DFT results

the gas-phase dissociative ionization e⁻ + TaCl5(AsH3) → TaCl5⁺ + AsH3 + 2 e⁻ by B2GP-PLYP-D3(BJ)//ωB97X-D3(BJ) (remark: not checked against measurements) => thermochemical threshold E_th(0 K) 10.91 eV
gas-phase dissociative electron attachment e⁻ + GaCl3(NMe3) → GaCl2(NMe3) + Cl⁻ by PBE0-D3(BJ)//ωB97X-D3(BJ) (remark: not checked against measurements) => thermochemical threshold E_th(0 K) 0.96 eV
dissociation of an isolated TeOCl molecule into TeO and Cl⁻ upon capture of a free electron by ωB97M-V//ωB97X-D3(BJ) (remark: not checked against measurements) => thermochemical threshold E_th(0 K) -1.03 eV
gas-phase dissociative ionization e⁻ + Ga(allyl)Me → Ga(allyl)⁺ + CH3 + 2 e⁻ by r²SCAN-D4//ωB97X-D3(BJ) (remark: not checked against measurements) => thermochemical threshold E_th(0 K) 8.41 eV
WF5⁻ formation by electron attachment to gas-phase WHF5 with loss of a neutral hydrogen atom by PBE0-D3(BJ)//ωB97X-D3(BJ) (remark: not checked against measurements) => thermochemical threshold E_th(0 K) -0.28 eV
Cl⁺ fragment ion production via e⁻ + AsF2Cl → AsF2 + Cl⁺ + 2e⁻ in the gas phase by PBE0-D3(BJ)//ωB97X-D3(BJ) (remark: not checked against measurements) => thermochemical threshold E_th(0 K) 16.45 eV
dissociation of an isolated NbF5(NH3) molecule into NbF4(NH3) and F⁻ upon capture of a free electron by ωB97M-V//ωB97X-D3(BJ) (remark: not checked against measurements) => thermochemical threshold E_th(0 K) 2.04 eV
gas-phase dissociative electron attachment e⁻ + Et2S → CH3CH2SCH2CH2 + H⁻, parent molecule: diethyl sulfide by CCSD(T)//ωB97X-D3(BJ) (remark: not checked against measurements) => thermochemical threshold E_th(0 K) 3.53 eV
dissociation of an isolated CF3Br molecule into CF3 and Br⁻ upon capture of a free electron by PBE0-D3(BJ)//ωB97X-D3(BJ) (remark: not checked against measurements) => thermochemical threshold E_th(0 K) -0.35 eV
ion-pair production in the gas phase (e + CrO2Cl → CrO2⁺ + Cl⁻ + e) by ωB97M-V//ωB97X-D3(BJ) (remark: not checked against measurements; the double hybrid and the other functionals disagree) => thermochemical threshold E_th(0 K) 9.75 eV
gas-phase dissociative electron attachment e⁻ + SiHMe → SiMe + H⁻ by ωB97M-V//ωB97X-D3(BJ) (remark: not checked against measurements) => thermochemical threshold E_th(0 K) 2.50 eV
the gas-phase dissociative electron attachment e⁻ + Sn(acac) → Sn⁻ + acac, acac: acetylacetonato by B2GP-PLYP-D3(BJ)//ωB97X-D3(BJ) (remark: not checked against measurements) => thermochemical threshold E_th(0 K) 2.60 eV
dissociative attachment reaction e⁻ + Al(O2CH)3(g) → Al(O2CH)2⁻(g, rearranged) + O2CH(g) by CCSD(T)//ωB97X-D3(BJ) (remark: not checked against measurements) => thermochemical threshold E_th(0 K) 4.57 eV
gas-phase dissociative ionization e⁻ + IrMe → Ir⁺ + CH3 + 2 e⁻ by r²SCAN-D4//ωB97X-D3(BJ) (remark: not checked against measurements; a ground state's spin is unsure) => thermochemical threshold E_th(0 K) 11.72 eV
Cl⁺ fragment ion production via e⁻ + InCl3(NH3) → InCl2(NH3) + Cl⁺ + 2e⁻ in the gas phase by ωB97M-V//ωB97X-D3(BJ) (remark: not checked against measurements) => thermochemical threshold E_th(0 K) 17.01 eV
dissociation of an isolated SO2Br molecule into SOBr and O⁻ upon capture of a free electron by r²SCAN-D4//ωB97X-D3(BJ) (remark: not checked against measurements) => thermochemical threshold E_th(0 K) 2.43 eV